Calculated properties

compound; symmetry; system; functional; remark; result; lab value
Cl4MgNa2; Pbam, orthorhombic; (100) face, slab thickness = 10.3 Å; PBEsol+D3; -; EA 2.4 eV; -
TeZn; P6_422, hexagonal; (10-10) face, slab thickness = 9.9 Å; PBE; -; computed Eg 1.0 eV; bulk TeZn (sphalerite, F-43m): band gap 2.25 eV (at Γ)
FeLi2NiO4; I-4m2, tetragonal; neutral iron-on-lithium antisite defect (site 1 of 2), relative to the pure elements, supercell of 32 atoms; PBE; doubtful: it includes the strain energy of another functional's geometry; formation energy 2.7 eV; -
ordered In0.5Ga0.5S; P6_3mc, hexagonal; 2D slab, 2-layer slab; PBE+D3(BJ); doubtful; ionization energy 5.7 eV; -
wurtzite ZnS; P63mc; P substituting for S, 1 in 18; PBE; -; "cell parameter a 3.837 Å; lattice parameter c 6.328 Å; doped-site bond distance d_avg, averaged over the 4 nearest neighbours 2.324 Å; relative variation of the volume per atom 0.122 %"; -
D022 NbPd3; -; (100) face, slab thickness = 3.9 Å; PBE; -; "mean NN distance 2.640 Å; geometric slab thickness excluding atomic radii 2.463 Å; shortest interatomic distance 2.600 Å"; -
rock-salt ZrN; Fm-3m; (001) surface, 6.9 Å film; LDA; -; work function Φ 2.7 eV; ZrN (Fm-3m): work function 3.9 eV
Rh; -; -; PBEsol; -; "density of states N(E) averaged over approximately EF ± 0.2 eV 1.267 states/eV per atom; mean Fermi velocity ⟨vF⟩ 6.208 10⁵ m/s"; -
IPZn2; R3m, rhombohedral; (11-20) face, slab thickness = 6.0 Å; PBEsol; -; specific surface energy 0.4 J/m^2; -
N2ScY; P4/mmm, tetragonal; (110) face, slab thickness = 7.1 Å; PBE; -; specific surface energy 1.0 J/m^2; -
FeHfTi2; P4/mmm, tetragonal; -; LDA; -; bulk modulus K 151 GPa; -
CoGeNi3Si3; Pm, monoclinic; -; PBEsol; -; "density 6.757 g/cm3; mean NN distance 2.274 Å; cell parameter a 5.207 Å; cell length b 3.247 Å; lattice parameter c 5.696 Å; angle β between the conventional lattice vectors a and c 90.11 degrees"; -
MgCdS2; R3m; (11-20) surface, 6.1 Å film; vdW-DF; -; ionization energy 5.9 eV; -
ordered Ga0.5Al0.5P; P3m1, trigonal; (11-20) face, slab thickness = 7.7 Å; CHGNet 0.3.0 (machine-learned potential); -; specific surface energy 0.4 J/m^2; -
AsCaP2; C2/m, monoclinic; -; optB88-vdW; -; "density of states N(E) averaged over approximately EF ± 0.4 eV 0.083 states/eV per atom; ΔE_mix vs. C2/m CaAs3 and C2/m CaP3 36.65 meV/atom"; -
Ge2SSnTe2; Cm, monoclinic; (010) face, slab thickness = 8.4 Å; r2SCAN+SOC; doubtful: it includes the strain energy of another functional's geometry; specific surface energy 0.3 J/m^2; -